First-principles data

Experiment gives FeS (hexagonal) an ordered moment of 4 μB (for Fe, neutron diffraction).
Task: estimate the LDA (VWN) result for FeS (F$\bar{4}$3m, cubic).
Answer: density of states within about 0.2 eV of the Fermi level 1.051 states/eV per atom, mean Fermi velocity 3.600 10⁵ m/s and largest spin moment on one atom 0.000 μB

Task: estimate the GGA-PBEsol result for Ni3Al4 (C2/m).
Answer: density of states within about 0.2 eV of the Fermi level 0.499 states/eV per atom